Calculated properties

We ran DFT (r2SCAN) on an O atom (bonded to 3 In and 1 Ga; 2.85 Å from the defect) at an O vacancy holding one H (charge -1; as H on metal; the missing O was bonded to 3 In and 1 Ga; nearest metals Ga at 1.7 Å, In at 1.9 Å, In at 2.4 Å, In at 2.5 Å and In at 3.6 Å) in amorphous In-Ga oxide (In:Ga = 3:1) (remark: not checked against measurements; a learned potential made the glass; it may ionize in a larger cell; metals trap two of the electrons, and in HSE06 such forms are almost never as stable as charge +1; without the cell's charged background, about 0.2 eV higher per unit of positive charge; with the core hole its sign may differ) and found that its O 1s binding energy shift in the initial-state approximation, relative to the O mean in the pristine film is 0.70 eV and its initial-state contribution to the O 1s binding energy shift, referenced to the same atom with no defect present is 0.06 eV.